Calculated properties

When Mn2GeO6 (space group P42/mnm, tetragonal) is calculated with r²SCAN, the enthalpy of formation is -1.94 eV/atom. We ran r²SCAN on BiInHf2O8 (space group P2, monoclinic) and found that its mass per unit volume is 8.88 g/cm^3, its energy above the convex hull of competing phases is 41 meV per atom and its energy of cohesion is 5.87 eV/atom. When the TiPt5Si (114) surface (space group I4/mmm, tetragonal) is calculated with r²SCAN, the WF is 5.06 eV. We ran vdW-DF3-opt2 on BaPb2As2 (space group R-3m, rhombohedral) and found that its energy per unit area required to peel a layer from the bulk is 26.9 meV/Å², its monolayer ionization potential is 3.98 eV, its net sheet magnetisation of a free-standing layer is 0 μB per nm², its theoretical ΔE (lowest direct gap − fundamental gap, free-standing 1L) is 0.00 eV and its theoretical Eg(monolayer) − Eg(bulk) is 0.55 eV. When Zr24Au10C12PS (space group P21/m, monoclinic) (compare: elements) is calculated with LDA, the LDA equilibrium volume is 15.96 A^3/atom, the E_form calculated within the LDA is -0.815 eV/atom and the largest magnetic moment on any atom from DFT-LDA is 0.00 μB. When Hf6Ge5 (space group Ibam, orthorhombic) is calculated with r²SCAN, the mass per unit volume is 11.67 g/cm^3, the energy above the convex hull of competing phases is 47 meV per atom, the energy of cohesion is 5.94 eV/atom and the N(EF) is 0.59 per eV per atom. We ran r²SCAN on Cs2KCu44Ag6 (space group P3, trigonal) and found that its average volume per atom is 16.8 A^3/atom. When MgInSbTe (space group Pca21) is calculated with the study of doping limits (r2SCAN+rVV10, against HSE06's band edges), the p-type Fermi level limit above Ev is 0.09 eV and the n-type doping limit below the CBM is 0.11 eV. We ran r²SCAN on Si5As6O25 (space group P1, triclinic) and found that its mass per unit volume is 3.44 g/cm^3, its energy above the convex hull of competing phases is 36 meV per atom and its energy of cohesion is 5.03 eV/atom. We ran HSE06, as a correction to r2SCAN on the benitoite-type TlGe3TaO9 (0001) surface and found that its depth of the HSE06 conduction band minimum below the vacuum level is 2.07 eV. When the (10-13) surface of Hf2Zr3N4 (space group P-3m1) is calculated with r²SCAN, the WF is 2.83 eV. We ran r²SCAN on BaGdFe3B3F (space group P4/nmm, tetragonal) (remark: the magnetic order is undecided) and found that its magnetic moment is 0.49 μB per atom. When KRu11O44(IO3) (space group P1, triclinic) is calculated with optB86b-vdW, the average volume per atom is 15.9 A^3/atom. We ran r²SCAN on NaCuHfSe3 (space group P21/m, monoclinic) and found that its K0 is 39 GPa. When ThRu2Ga2 (space group Fddd) is calculated with r²SCAN, the average volume per atom is 18.8 A^3/atom. When Li9MoN5 (space group I-4, tetragonal) is calculated with r²SCAN, the magnetic moment is 0.00 μB per atom. We ran r²SCAN on the Co3Ni (111) surface (space group Pm-3m, cubic) (slab: large) and found that its r²SCAN adsorption energy of H2O is -0.42 eV, its r²SCAN adsorption energy of NH3 is -0.82 eV and its adsorption energy of H2O relative to that of NH3 at the r²SCAN level is 0.40 eV. We ran r2SCAN+rVV10 on the germanium ditelluride (10-10) surface (space group P63mc, hexagonal) and found that its surface energy per unit area is 0.20 J m⁻². When Mg12Ni23VO36 (space group Amm2, orthorhombic) is calculated with r2SCAN+U, the average volume per atom is 9.2 A^3/atom. We ran r²SCAN on a helium interstitial in LaRu2SnN (space group Cmcm, orthorhombic) and found that its binding energy of a single interstitial He atom is -1.63 eV, its relaxation volume of one He interstitial is 5.3 Å^3 and its net cell magnetic moment change ΔM for one added He atom is 0.00 μB. We ran r²SCAN on silicon carbide (space group Pbam, orthorhombic) and found that its modulus of rigidity is 191 GPa and its E-modulus is 445 GPa. In experiments on SiC (phase not stated), the shear modulus is 186 GPa. In experiments on SiC (α, P63mc), the Young's modulus is 390 GPa (ceramic, sintered). We ran r2SCAN+rVV10 on Hf2O3Se (space group P4/nmm, tetragonal) and found that its average volume per atom is 12.7 A^3/atom. We ran r²SCAN on the Mn2HfO6 (0001) surface (space group P-31m, trigonal) and found that its surface energy per unit area is 1.63 J m⁻². We ran r2SCAN+rVV10 on TlTaF8 (space group P-1, triclinic) and found that its average volume per atom is 17.0 A^3/atom.